Computed values

Crystal  Space group  Functional  Remark  Most imaginary phonon frequency [cm-1]  Highest phonon frequency [cm-1]  Highest longitudinal phonon frequency at gamma [cm-1]
VIn₃F₆  Pnnm, no. 58  r²SCAN+U  has imaginary modes  -34  539  534
tetragonal potassium hexachlorostannate  P4/mnc, no. 128  r²SCAN+rVV10  has imaginary modes  -22  339  338
InBi₂O₄F  C2/m, no. 12  DFT (r2SCAN)  has imaginary modes  -15  542  542
Cs₃AgP₂O₈  C2/m, no. 12  DFT (r2SCAN)  has imaginary modes  -54  1173  1171
W₂NiLa₂Ba₂O₁₂  R-3m, no. 166  r²SCAN+U  has imaginary modes  -173  862  858
In4SeS3  Pmn21  r²SCAN+rVV10  has imaginary modes  -14  339  338
Bi₄La₂O₉  C2, no. 5  DFT (r2SCAN)  has imaginary modes  -120  601  600
BaSb₂Xe₅F₂₂  Fmmm, no. 69  DFT (r2SCAN)  has imaginary modes  -18  674  674